Relaxed structures from a DFT study of these cases:
- C on O's site with added H near the interface of amorphous HfO2 on amorphous InGaZnO4
- C on O's site near the interface of amorphous HfO2 on amorphous InGaZnO4

They can include metastable forms and reference structures, such as a clean host or a free molecule. Learned potentials proposed many of the starting structures, and made any amorphous part.

A periodic cell (CGa20Hf40In20O159Zn20, charge +2), relaxed in r2SCAN:
260
Lattice="11 0 0 0 11 0 0 0 26.3517" pbc="T T T"
O 7.833 1.007 0.072
O 6.069 8.351 0.087
O 4.424 5.628 0.402
O 5.214 0.039 0.467
C 10.864 5.993 0.659
In 9.451 2.265 0.826
Ga 1.016 4.318 0.815
O 3.459 8.144 0.751
Zn 5.207 1.997 0.998
O 0.382 7.117 1.047
Zn 7.06 7.583 1.63
O 7.592 9.715 1.608
O 0.798 10.02 1.665
In 1.837 0.968 1.835
O 7.068 5.43 1.784
In 4.828 9.52 1.823
In 9.69 9.787 1.839
Zn 7.219 0.567 2.047
O 0.758 2.801 1.992
O 3.649 2.095 2.201
O 2.026 5.242 2.242
In 3.785 6.482 2.188
O 6.656 2.398 2.317
O 8.903 7.372 2.286
O 9.281 0.885 2.6
O 9.23 3.728 2.663
Ga 8.686 5.524 2.742
O 5.407 7.726 2.815
O 3.177 10.433 2.772
Zn 6.107 4.1 2.93
Ga 0.943 6.58 2.954
Zn 2.994 3.623 3.086
O 2.08 7.878 3.167
O 5.82 10.826 3.401
O 4.51 4.84 3.563
Ga 1.609 9.63 3.558
Zn 4.195 0.874 3.707
Zn 8.137 2.411 3.833
In 0.124 3.736 3.805
O 10.523 5.861 3.783
O 10.353 9.35 3.869
O 1.194 0.579 4
O 7.856 5.949 4.472
In 10.19 0.405 4.633
In 9.183 7.722 4.557
O 1.969 3.926 4.72
In 5.734 7.267 4.812
Ga 6.829 10.387 4.845
O 6.768 3.298 4.979
O 3.628 6.814 4.992
O 7.313 8.654 4.975
O 8.158 0.692 5.199
O 10.182 2.6 5.22
O 3.733 1.703 5.371
O 2.086 9.466 5.423
In 3.644 4.825 5.616
Ga 7.315 4.809 5.861
In 2.025 0.619 6.09
Zn 5.416 2.158 6.061
Ga 2.995 8.046 6.159
O 5.975 0.101 6.321
O 5.732 5.686 6.259
O 9.947 7.557 6.489
O 10.985 10.759 6.494
O 4.79 8.475 6.685
Zn 0.411 8.827 6.855
Ga 10.653 3.076 6.962
Ga 7.742 0.995 7.09
O 0.098 4.793 7.425
O 8.367 4.904 7.364
O 1.833 7.459 7.433
Ga 4.888 10.148 7.479
O 1.016 1.935 7.604
O 3.318 4.524 7.613
Ga 9.781 6.12 7.594
O 6.479 2.287 7.662
O 3.145 10.701 7.701
O 9.202 2.182 7.763
Zn 5.589 6.969 7.755
O 8.48 10.59 8.023
Zn 1.755 5.629 8.142
In 10.403 0.417 8.458
O 7.234 7.278 8.69
O 0.597 9.563 8.844
In 7.806 3.487 8.922
O 5.778 10.436 9.028
Zn 2.031 2.281 9.176
Ga 4.217 4.539 9.312
O 4.531 6.452 9.265
O 10.279 6.698 9.327
In 7.579 9.209 9.26
Ga 2.388 10.005 9.275
Zn 5.5 1.399 9.449
O 3.945 2.675 9.553
O 6.111 4.485 10.019
O 3.668 8.916 9.994
O 2.414 5.409 10.116
Ga 10.904 8.358 10.093
O 2.154 0.479 10.289
O 7.181 1.966 10.256
O 10.091 0.949 10.418
O 9.042 3.985 10.561
In 6.347 6.611 10.57
Ga 3.169 7.158 10.552
O 9.278 9.057 10.604
Ga 9.643 5.709 10.776
O 1.35 2.766 10.949
O 1.412 7.928 11.071
O 6.498 8.787 11.084
Ga 4.928 9.844 11.125
O 5.069 0.671 11.312
In 8.303 0.657 11.363
Zn 0.649 0.617 11.57
In 3.397 1.839 11.586
Ga 1.711 4.416 11.649
O 8.196 6.447 11.62
Zn 6.753 3.34 11.701
O 0.006 5.224 11.905
O 4.553 6.755 11.879
O 3.512 3.927 12.121
In 9.861 3.234 12.43
In 8.586 8.454 12.557
O 0.275 9.951 12.56
O 4.227 9.409 12.791
O 7.922 2.176 12.875
Ga 4.466 5.237 12.886
Ga 1.06 8.331 12.967
O 8.067 10.508 13.027
O 6.194 4.54 13.143
O 10.767 1.56 13.194
O 2.636 1.006 13.325
O 2.014 6.693 13.441
O 10.393 7.486 13.355
Zn 5.519 8.254 13.499
O 1.183 3.917 13.582
Zn 7.769 5.796 13.713
O 7.219 7.624 13.842
O 9.383 4.598 13.979
Zn 10.265 10.719 13.951
Hf 0.219 5.723 14.118
Zn 3.273 10.317 14.156
Hf 1.42 2.121 14.456
Hf 7.418 0.97 14.616
O 4.254 5.513 14.714
O 1.844 8.854 14.741
O 5.649 2.253 15.04
Hf 2.985 7.128 15.264
O 4.704 8.212 15.326
Hf 5.675 4.232 15.372
O 8.964 10.883 15.39
O 0.662 0.314 15.52
O 8.424 2.36 15.715
O 7.336 5.218 15.691
O 6.088 10.832 15.718
O 2.869 2.615 15.835
O 1.636 5.652 15.821
O 0.087 2.796 15.926
O 10.186 6.018 15.902
O 3.351 10.727 16.061
Hf 9.181 4.267 16.187
Hf 4.514 1.268 16.497
Hf 9.996 1.158 16.572
Hf 1.298 9.73 16.703
Hf 5.827 9.05 16.768
O 7.502 8.05 16.924
O 2.389 7.847 17.136
O 10.79 8.264 17.128
O 5.366 4.257 17.305
Hf 0.58 6.411 17.423
Hf 1.749 3.35 17.461
O 10.867 4.339 17.649
O 10.46 10.604 17.834
O 5.073 7.402 17.906
O 5.838 1.458 18.026
O 8.296 4.613 17.966
Hf 6.743 6.111 18.103
Hf 9.028 8.757 18.132
O 3.455 2.269 18.248
O 9.319 1.992 18.302
O 2.244 10.248 18.347
O 2.096 5.144 18.542
O 5.093 9.911 18.535
O 1.013 1.97 18.644
O 7.945 10.403 18.567
Hf 3.536 8.487 18.991
Hf 5.209 3.203 19.102
O 8.098 7.178 19.181
Hf 9.798 3.799 19.298
O 10.568 6.127 19.313
Hf 9.65 0.441 19.635
Hf 2.535 0.839 19.648
Hf 6.296 0.243 19.737
O 5.816 5.276 19.658
O 1.664 7.772 19.694
O 9.96 8.895 19.994
O 6.821 2.499 20.155
Hf 1.357 5.764 20.344
O 4.535 1.258 20.368
O 0.483 0.168 20.614
O 8.626 4.797 20.566
O 2.973 9.914 20.612
O 4.119 3.821 20.729
O 0.417 4.027 20.715
O 4.274 7.598 20.675
O 9.655 2.222 20.779
O 8.101 0.169 20.927
Hf 9.234 6.733 20.897
Hf 0.785 9.118 21.03
O 2.247 1.981 21.368
Hf 4.651 5.666 21.492
O 5.968 9.939 21.46
Hf 7.503 3.545 21.713
O 0.15 7.031 21.742
O 7.845 7.855 21.837
Hf 0.362 2.259 21.853
O 2.543 5.921 21.956
O 6.473 5.229 22.238
Hf 4.164 9.23 22.208
Hf 4.098 2.324 22.264
Hf 7.899 9.799 22.399
O 2.072 8.681 22.622
O 10.057 9.568 22.612
O 3.999 0.192 22.862
O 6.132 2.393 22.862
O 8.919 5.706 22.882
O 4.149 4.281 23.146
O 5.095 7.535 23.206
O 8.643 2.961 23.289
Hf 1.536 6.938 23.401
O 0.6 0.863 23.47
O 0.355 3.44 23.515
Hf 7.196 6.735 23.524
O 8.515 0.187 24.008
O 3.222 2.161 24.239
O 7.467 8.731 24.187
Hf 9.653 4.442 24.353
Hf 10.387 10.515 24.375
O 6.117 0.212 24.517
O 0.001 6.13 24.529
Hf 7.261 1.974 24.569
O 2.925 6.311 24.702
O 5.861 5.763 24.842
O 3.741 9.315 24.764
Hf 4.126 0.314 24.858
O 0.563 8.704 24.927
Hf 1.171 2.159 25.004
Hf 4.048 4.284 25.115
O 8.395 6.281 25.28
Hf 4.55 7.368 25.337
O 5.517 2.896 25.654
O 8.215 3.565 25.689
Hf 9.958 7.41 25.683
Hf 7.23 10.017 25.81
O 10.768 0.927 25.944
O 10.748 3.485 25.954
O 2.322 3.663 26.05
O 9.321 9.397 26.047
O 2.377 0.492 26.113
Zn 6.925 4.944 26.273
In 1.974 9.351 26.324

A periodic cell (CGa20Hf40In20O159Zn20, charge +2), relaxed in r2SCAN:
260
Lattice="11 0 0 0 11 0 0 0 26.3517" pbc="T T T"
O 6.084 8.319 0.001
O 0.087 1.731 0.232
In 1.879 9.185 0.201
O 4.463 5.527 0.431
O 5.263 10.999 0.364
C 10.743 4.921 0.811
O 3.52 8.063 0.81
Zn 5.293 1.978 0.972
In 9.155 2.308 0.998
O 0.584 7.494 0.951
Ga 1.601 4.418 1.258
Zn 7.115 7.422 1.418
O 9.05 7.462 1.497
O 7.533 9.771 1.503
In 1.74 1.068 1.69
O 7.31 5.364 1.718
In 4.976 9.433 1.726
In 9.612 9.72 1.826
O 0.703 10.131 1.75
Ga 9.181 5.535 2.023
O 6.904 2.438 2.089
Zn 7.236 0.544 2.203
O 3.757 1.938 2.152
In 4.077 6.292 2.313
O 1.366 3.018 2.474
O 2.119 5.687 2.494
O 3.19 10.337 2.46
O 9.232 0.853 2.682
O 9.407 3.676 2.684
Ga 0.839 7.005 2.711
O 5.636 7.666 2.744
Zn 6.38 4.082 2.989
O 5.864 10.733 3.42
O 10.395 6.066 3.514
Zn 4.166 0.628 3.644
Zn 3.138 3.166 3.565
O 4.611 4.58 3.578
Ga 1.792 9.826 3.563
In 0.207 4.025 3.935
O 9.817 9.342 3.867
O 1.187 0.588 4.013
Zn 8.441 2.482 4.036
O 1.38 8.12 4.012
In 10.191 0.278 4.633
O 7.719 6.066 4.564
O 3.788 6.912 4.634
In 9.165 7.595 4.7
In 5.884 7.318 4.827
O 6.881 3.308 4.939
Ga 6.892 10.395 4.896
O 1.978 4.053 4.978
O 3.751 1.816 5.16
O 10.216 2.685 5.201
O 7.357 8.698 5.186
O 2.903 9.9 5.172
O 8.198 0.716 5.281
In 3.691 5.014 5.603
Ga 2.967 8.152 5.734
Zn 5.452 2.171 5.944
Ga 7.267 4.848 5.882
In 2.099 0.691 6.084
O 5.915 0.143 6.278
O 5.657 5.674 6.301
O 0.134 10.604 6.445
O 9.887 7.504 6.626
O 4.745 8.413 6.639
Zn 0.38 8.703 6.938
Ga 10.62 3.086 6.976
Ga 7.707 0.993 7.133
O 1.888 7.461 7.055
O 8.311 4.862 7.401
Ga 4.83 10.102 7.382
O 0.045 4.797 7.49
O 0.977 1.905 7.576
O 6.436 2.301 7.625
O 3.322 4.601 7.601
Ga 9.688 6.08 7.719
O 3.147 10.791 7.747
O 9.194 2.156 7.774
Zn 5.497 7 7.776
Zn 1.75 5.674 8.005
O 8.482 10.561 7.999
In 10.414 0.36 8.401
O 7.195 7.238 8.688
In 7.752 3.458 8.936
O 0.598 9.485 8.858
O 5.75 10.397 8.936
Zn 1.968 2.277 9.171
In 7.531 9.185 9.223
Ga 4.161 4.545 9.31
O 4.504 6.455 9.32
Ga 2.378 10.024 9.267
Zn 5.435 1.363 9.393
O 10.24 6.695 9.407
O 3.884 2.678 9.528
O 6.062 4.46 10.047
O 3.616 8.902 9.996
O 2.349 5.436 10.096
O 7.129 1.913 10.223
Ga 10.861 8.369 10.17
O 2.079 0.478 10.287
O 10.073 0.893 10.364
O 8.968 3.972 10.598
In 6.308 6.595 10.577
Ga 3.126 7.15 10.589
O 9.215 9.058 10.611
Ga 9.584 5.694 10.829
O 1.295 2.775 10.938
O 1.374 7.915 11.123
O 6.451 8.778 11.065
Ga 4.885 9.829 11.111
O 4.988 0.655 11.244
In 8.292 0.638 11.329
Zn 0.59 0.592 11.57
In 3.337 1.842 11.563
Ga 1.656 4.429 11.625
Zn 6.717 3.329 11.689
O 8.136 6.438 11.654
O 10.952 5.203 11.938
O 4.515 6.755 11.926
O 3.455 3.933 12.104
In 9.805 3.229 12.466
In 8.525 8.45 12.565
O 0.198 9.921 12.555
O 4.189 9.415 12.78
O 7.867 2.159 12.853
Ga 4.428 5.211 12.898
Ga 1.002 8.313 12.999
O 8.023 10.511 13.01
O 10.707 1.534 13.181
O 6.158 4.522 13.166
O 2.583 1.003 13.309
O 10.335 7.463 13.375
O 1.96 6.659 13.464
Zn 5.451 8.213 13.47
O 1.122 3.892 13.6
Zn 7.722 5.803 13.753
O 7.163 7.629 13.86
Zn 10.188 10.7 13.943
O 9.324 4.592 14.01
Hf 0.176 5.702 14.147
Zn 3.222 10.308 14.134
Hf 1.361 2.096 14.456
Hf 7.352 0.958 14.599
O 4.208 5.477 14.728
O 1.806 8.837 14.731
O 5.585 2.236 15.034
Hf 2.946 7.099 15.267
O 4.661 8.184 15.309
Hf 5.642 4.213 15.378
O 8.885 10.858 15.387
O 0.591 0.292 15.504
O 8.355 2.348 15.704
O 7.29 5.221 15.745
O 6.016 10.816 15.693
O 2.806 2.583 15.836
O 0.018 2.769 15.932
O 1.605 5.626 15.855
O 10.152 5.998 15.934
O 3.273 10.707 16.043
Hf 9.152 4.244 16.215
Hf 4.443 1.244 16.483
Hf 9.921 1.135 16.559
Hf 5.804 9.022 16.731
Hf 1.273 9.729 16.694
O 7.484 8.043 16.879
O 2.377 7.848 17.128
O 10.776 8.252 17.118
O 5.3 4.245 17.306
Hf 1.706 3.337 17.472
Hf 0.565 6.402 17.458
O 10.841 4.322 17.655
O 10.435 10.599 17.825
O 5.065 7.383 17.899
O 5.776 1.451 17.998
O 8.274 4.574 17.995
Hf 6.723 6.074 18.087
Hf 8.995 8.755 18.084
O 3.393 2.239 18.247
O 9.291 1.987 18.298
O 2.195 10.265 18.352
O 5.062 9.904 18.492
O 7.913 10.402 18.524
O 2.071 5.095 18.573
O 0.959 2.013 18.725
Hf 3.53 8.477 18.971
Hf 5.136 3.196 19.095
O 8.086 7.161 19.13
Hf 9.801 3.793 19.324
O 10.559 6.07 19.33
Hf 9.64 0.436 19.623
O 1.655 7.716 19.636
Hf 6.258 0.256 19.673
Hf 2.467 0.837 19.684
O 5.814 5.238 19.667
O 9.948 8.839 19.942
O 6.771 2.47 20.091
O 4.474 1.256 20.364
Hf 1.35 5.737 20.389
O 0.458 0.136 20.631
O 8.624 4.805 20.577
O 2.94 9.885 20.593
O 4.245 7.59 20.657
O 9.662 2.191 20.774
O 4.092 3.813 20.753
O 8.06 0.15 20.872
O 0.376 4.033 20.852
Hf 9.216 6.79 20.867
Hf 0.794 9.068 20.957
O 5.882 9.965 21.433
O 2.178 1.959 21.462
Hf 4.63 5.69 21.525
Hf 7.405 3.577 21.631
O 0.164 7.03 21.708
O 7.763 7.896 21.769
Hf 0.296 2.276 21.941
O 2.535 5.937 21.99
Hf 4.092 9.196 22.229
Hf 4.086 2.299 22.268
O 6.458 5.245 22.253
Hf 7.717 9.821 22.344
O 10.065 9.459 22.501
O 2.028 8.704 22.598
O 6.116 2.365 22.806
O 8.902 5.853 22.816
O 3.929 0.176 22.861
O 5.077 7.456 23.147
O 8.606 3.068 23.175
O 4.141 4.258 23.158
Hf 7.191 6.782 23.53
Hf 1.502 6.97 23.457
O 0.517 0.869 23.637
O 0.309 3.41 23.693
O 8.572 0.207 23.853
O 7.444 8.752 24.133
Hf 9.586 4.609 24.236
Hf 10.389 10.315 24.161
O 3.309 2.154 24.335
O 6.136 0.201 24.409
Hf 7.34 1.938 24.463
O 10.949 6.235 24.491
O 2.912 6.271 24.722
O 3.827 9.212 24.653
O 5.886 5.759 24.848
Hf 4.116 0.191 24.858
O 0.612 8.696 24.904
Hf 1.309 2.18 25.059
Hf 4.112 4.237 25.12
O 8.483 6.239 25.296
Hf 4.527 7.322 25.339
O 5.662 2.963 25.649
O 8.348 3.483 25.633
Hf 7.229 10.041 25.756
Hf 10.076 7.453 25.922
O 9.376 9.428 25.896
O 2.303 0.332 26.004
O 2.364 3.659 26.139
O 10.643 4.361 26.052
Zn 6.936 4.808 26.221
O 7.924 0.955 26.271

A periodic cell (CGa20Hf40In20O159Zn20, charge +2), relaxed in r2SCAN:
260
Lattice="11 0 0 0 11 0 0 0 26.3517" pbc="T T T"
O 6.15 8.351 0.011
O 7.828 0.981 0.084
O 5.122 0.095 0.496
O 4.321 5.709 0.465
O 0.337 7.709 0.478
Ga 1.212 4.157 0.849
O 3.439 8.211 0.797
In 9.485 2.345 0.856
Zn 5.162 2.032 0.998
C 10.582 6.82 1.008
O 7.57 9.72 1.591
Zn 7.041 7.602 1.664
O 0.774 10.085 1.692
O 7.107 5.49 1.789
In 4.815 9.561 1.84
In 1.85 0.921 1.873
In 9.668 9.833 1.899
Zn 7.194 0.614 2.008
O 0.714 2.715 2.001
O 3.621 2.078 2.231
O 1.8 5.228 2.186
O 6.617 2.469 2.295
In 3.584 6.567 2.276
O 8.844 7.46 2.513
O 9.232 0.923 2.611
O 9.205 3.75 2.689
Ga 0.532 6.555 2.741
O 5.363 7.746 2.797
Zn 6.038 4.186 2.854
Ga 8.662 5.557 2.87
O 3.155 10.367 2.866
O 1.803 7.76 3.094
Zn 3.001 3.561 3.186
O 5.83 10.879 3.385
O 4.427 4.873 3.522
Ga 1.524 9.56 3.56
Zn 4.163 0.838 3.752
Zn 8.062 2.445 3.819
In 0.103 3.752 3.821
O 10.343 9.399 3.914
O 1.181 0.592 4.036
O 10.384 5.809 3.972
O 7.709 5.995 4.531
In 10.172 0.456 4.654
O 1.95 3.957 4.734
In 9.146 7.776 4.658
In 5.738 7.277 4.791
Ga 6.807 10.432 4.849
O 3.607 6.875 4.902
O 6.705 3.308 4.994
O 7.272 8.702 5.026
O 8.132 0.731 5.213
O 10.184 2.613 5.245
O 3.692 1.715 5.379
O 2.008 9.426 5.419
In 3.598 4.903 5.627
Ga 7.228 4.81 5.898
In 1.986 0.614 6.088
Zn 5.372 2.176 6.077
Ga 2.97 8.045 6.141
O 5.932 0.126 6.32
O 5.639 5.696 6.278
O 10.952 10.768 6.515
O 9.895 7.599 6.573
O 4.755 8.478 6.677
Zn 0.408 8.832 6.865
Ga 10.636 3.087 6.984
Ga 7.719 1.02 7.098
O 8.313 4.916 7.378
O 1.829 7.44 7.424
O 0.054 4.802 7.466
Ga 4.861 10.151 7.47
O 0.995 1.941 7.618
O 3.279 4.531 7.617
Ga 9.733 6.124 7.625
O 6.449 2.3 7.676
O 3.109 10.684 7.685
O 9.179 2.196 7.779
Zn 5.55 6.995 7.763
O 8.447 10.614 8.039
Zn 1.718 5.628 8.167
In 10.382 0.422 8.467
O 7.21 7.281 8.683
In 7.786 3.491 8.936
O 0.58 9.556 8.853
O 5.746 10.428 9.024
Zn 2.019 2.281 9.179
Ga 4.197 4.541 9.31
O 4.515 6.451 9.277
In 7.559 9.21 9.255
Ga 2.37 9.999 9.272
Zn 5.491 1.398 9.447
O 10.255 6.697 9.354
O 3.933 2.676 9.548
O 6.094 4.485 10.028
O 3.649 8.909 9.992
O 2.402 5.405 10.132
Ga 10.885 8.36 10.105
O 2.149 0.475 10.286
O 7.171 1.96 10.262
O 10.086 0.954 10.428
O 9.01 3.985 10.588
In 6.338 6.607 10.568
Ga 3.157 7.154 10.563
O 9.258 9.068 10.608
Ga 9.629 5.704 10.8
O 1.345 2.76 10.957
O 1.397 7.918 11.075
O 6.482 8.782 11.081
Ga 4.913 9.842 11.111
O 5.062 0.666 11.309
In 8.296 0.646 11.362
Zn 0.648 0.612 11.572
In 3.393 1.836 11.58
O 8.182 6.451 11.632
Zn 6.764 3.338 11.707
Ga 1.709 4.409 11.661
O 10.996 5.208 11.915
O 4.551 6.75 11.892
O 3.513 3.917 12.126
In 9.859 3.219 12.437
In 8.578 8.453 12.563
O 0.269 9.938 12.553
O 4.215 9.397 12.777
O 7.925 2.164 12.88
Ga 4.472 5.223 12.887
Ga 1.055 8.319 12.967
O 8.055 10.501 13.028
O 10.769 1.55 13.201
O 6.203 4.534 13.15
O 2.631 0.996 13.315
O 2.011 6.676 13.435
O 10.386 7.476 13.358
Zn 5.51 8.237 13.476
O 1.183 3.908 13.587
Zn 7.772 5.8 13.729
O 7.213 7.627 13.856
O 9.38 4.587 13.988
Zn 10.278 10.706 13.955
Hf 0.218 5.712 14.12
Zn 3.272 10.309 14.14
Hf 1.427 2.11 14.456
Hf 7.428 0.952 14.614
O 4.257 5.49 14.717
O 1.85 8.839 14.732
O 5.659 2.233 15.032
Hf 2.991 7.11 15.256
O 4.713 8.188 15.316
Hf 5.685 4.213 15.367
O 8.976 10.865 15.389
O 0.676 0.304 15.513
O 8.433 2.344 15.721
O 7.342 5.21 15.712
O 6.099 10.805 15.707
O 2.88 2.6 15.829
O 1.642 5.634 15.817
O 0.094 2.786 15.93
O 10.191 6.001 15.908
O 3.357 10.715 16.041
Hf 9.195 4.245 16.191
Hf 4.527 1.245 16.486
Hf 10.01 1.139 16.571
Hf 5.856 9.016 16.745
Hf 1.323 9.717 16.695
O 7.527 8.008 16.921
O 2.412 7.828 17.127
O 10.812 8.249 17.114
O 5.374 4.225 17.297
Hf 0.594 6.397 17.417
Hf 1.769 3.337 17.46
O 10.882 4.323 17.66
O 10.503 10.588 17.821
O 5.101 7.369 17.903
O 5.875 1.43 18.004
O 8.311 4.582 17.974
Hf 6.774 6.09 18.089
Hf 9.055 8.733 18.127
O 3.487 2.237 18.232
O 9.346 1.961 18.313
O 2.284 10.223 18.333
O 2.113 5.133 18.544
O 5.133 9.879 18.508
O 7.984 10.383 18.544
O 1.042 1.96 18.641
Hf 3.583 8.46 18.994
Hf 5.255 3.153 19.079
O 8.103 7.166 19.193
Hf 9.807 3.77 19.302
O 10.572 6.135 19.308
Hf 9.716 0.402 19.635
Hf 2.575 0.812 19.633
O 5.846 5.224 19.648
Hf 6.344 0.209 19.713
O 1.706 7.761 19.676
O 9.998 8.909 19.97
O 6.864 2.465 20.158
Hf 1.36 5.772 20.328
O 4.577 1.217 20.351
O 0.568 0.153 20.577
O 8.643 4.773 20.575
O 3.049 9.894 20.58
O 4.15 3.752 20.703
O 0.428 4.032 20.715
O 4.332 7.551 20.705
O 9.709 2.182 20.79
O 8.151 0.13 20.908
Hf 9.237 6.727 20.91
Hf 0.841 9.114 21.008
O 2.293 1.971 21.346
Hf 4.653 5.566 21.429
O 6.023 9.933 21.421
Hf 7.51 3.534 21.724
O 0.17 7.065 21.721
Hf 0.418 2.283 21.84
O 2.558 5.879 21.93
O 7.851 7.861 21.869
Hf 4.238 9.211 22.197
Hf 4.141 2.248 22.263
O 6.467 5.225 22.255
Hf 7.956 9.812 22.386
O 10.075 9.705 22.516
O 2.164 8.643 22.556
O 4.063 0.139 22.864
O 6.166 2.334 22.864
O 8.947 5.734 22.853
O 4.186 4.237 23.131
O 8.635 3.006 23.316
O 0.704 0.894 23.431
Hf 1.565 6.939 23.378
O 5.307 7.746 23.384
O 0.377 3.452 23.541
Hf 7.203 6.697 23.558
O 8.497 0.185 23.993
O 3.25 2.084 24.198
O 8.033 8.545 24.336
Hf 10.439 10.613 24.314
Hf 9.682 4.503 24.377
O 6.141 0.076 24.538
O 10.994 6.212 24.482
Hf 7.287 1.937 24.586
O 2.995 6.313 24.627
O 0.555 8.88 24.675
O 3.652 9.302 24.832
Hf 4.124 0.26 24.891
O 5.85 5.729 24.908
Hf 1.254 2.203 24.963
Hf 4.155 4.339 25.102
O 8.427 6.083 25.26
Hf 4.539 7.407 25.435
Hf 9.825 7.603 25.377
O 5.553 2.884 25.637
O 8.289 3.47 25.732
O 10.709 1.17 25.821
Hf 7.359 9.997 25.812
O 2.472 3.58 26.049
O 2.318 0.497 26.102
O 10.812 3.843 26.092
O 9.464 9.578 26.117
Zn 7.062 4.932 26.293
In 1.884 9.338 26.296
